Computed values

Calculations on cubic Mo2 Ta1 Zr1 (space group Fm-3m, no. 225) with PBEsol yield a ΘD (elastic) of 267.4 K.
Calculations on tetragonal Na2 Nb1 O4 Tl1 (space group I-42m, no. 121) with LDA yield a calculated band gap Eg of 3.36 eV.
With r2SCAN, we obtain for monoclinic N3 W1 Y1 (space group Pm, no. 6) ((001) plane strained biaxially by +2.4%, remaining dimensions unchanged) an energy difference ΔE with respect to the unstrained lattice of 14.99 meV per atom and an average in-plane stress (σxx + σyy)/2 (tensile > 0) of 6.456 GPa.
Calculations on trigonal Al1 C1 N1 Si1 (space group P3m1, no. 156) (at a pressure of 8 GPa) with GW (G0W0@r2SCAN) yield a calculated lowest direct band-gap energy E_dir of 6.191 eV.